formula, theory, remark, result
"film of HgCdTe2 (001) [P-4m2] [zincblende (100)] on CdZnTe2 (001) [P-4m2] [zincblende (100)], fit 2", r2SCAN+rVV10 with HSE06 band edges, not checked against measurements, valence offset (film less substrate) 0.16 eV; conduction offset (film less substrate) -0.94 eV
Fe2B (101) [I4/mcm] with a PaAs2 (001) [P4/nmm] overlayer, r2SCAN+rVV10, -, work of separation 2.58 J/m²; shortest distance across 2.12 Å; contact potential 0.48 eV
Cs2TeBr6 (100) [Fm-3m] with a RuAl (100) [Pm-3m] overlayer, r2SCAN+rVV10, -, shortest distance across 2.55 Å; interface dipole 0.64 eV
amorphous B0.7Al0.3O1.5/Si interface, DFT-r2SCAN, a learned potential made the glass; this method failed its lab check, insulator density 1.957 g/cm³; insulator's optical permittivity 2.138
La2SiO5 (010) [P2_1/c] with a FePt (101) [P4/mmm] overlayer, r2SCAN+rVV10, this method failed a lab check: work of separation, work of separation 1.33 J/m²
CaUO4 (01-12) [R-3m] with a Sr (0001) [P6_3/mmc] overlayer, r2SCAN+rVV10, -, shortest distance across 2.37 Å; interface dipole -1.73 eV
3C-SiC (001)–Mo2N interface, r2SCAN with HSE06 band edges, this method failed its lab check, electron barrier 0.69 eV; hole barrier 1.53 eV
CoSi2 (110) [Fm-3m]/SrTa2O6 (001) [Pnma] Schottky contact, r2SCAN+rVV10 with HSE06 band edges, this method failed a lab check: a barrier's change between two metals on one substrate, electron barrier 0.57 eV; hole barrier 4.23 eV
P63/mmc Nd(0001) on Fm-3m RbBr(100), r2SCAN+rVV10, this method failed a lab check: work of separation, work of separation 0.37 J/m²
AlGaN2 (000-1)–Hf2Ga3 interface, r2SCAN with HSE06 band edges, this method failed its lab check, electron barrier 1.96 eV; hole barrier 2.22 eV
β-Al0.5Ga1.5O3–β-Al1.5In0.25Ga0.25O3 heterointerface on β-Ga2O3(−201), a dielectric-dependent hybrid + SOC, this method failed a lab check: barrier for holes, hole barrier from the first layer into the second 0.160 eV
LaCd (100) [Pm-3m]/K2PtCl4 (111) [P4/mmm] Schottky contact, r2SCAN+rVV10 with HSE06 band edges, this method failed a lab check: a barrier's change between two metals on one substrate, electron barrier 0.70 eV; hole barrier 2.37 eV